First-principles data

LAK gives single missing O atom in a stack of monoclinic HfO2(010) between two TiN(001) electrodes with 7.5 further O atoms per nm² (monoclinic HfO2 region, 6.7 Å away from the last atomic plane of the electrode at interface 2, bonded to 3×Hf, 9.4×10¹³ cm⁻²) (remark: one site in one model; includes a wider rearrangement of the stack; a lone defect's would differ; not checked against measurements) a formation energy at the electrode's Fermi level (against O2 molecules) of 5.82 eV, a scavenging energy to move this site's O into the electrode (negative if favourable) (on an inner site of the electrode's N, which is pushed towards the interface or into it) of 5.24 eV, a scavenging energy to move this site's O into the electrode (negative if favourable) (in a vacancy of N that the electrode already has) of 0.63 eV and an energy to move this site's O to the nearer interface (negative if favourable) of 3.57 eV.